Computed values

- Si(001)-(2×1)-H surface with the in-plane lattice strained −1.5% from its unstrained value, reaction H* + H* → H2(g) (recombinative desorption) with one atom from each of two neighbouring top atoms that aren't dimerised (SiH-H and SiH-H), in-plane supercell area 2.29 nm²: r2SCAN+rVV10 zero-point correction to the activation barrier -0.10 eV, ΔZPE of reaction (to separated products) -0.15 eV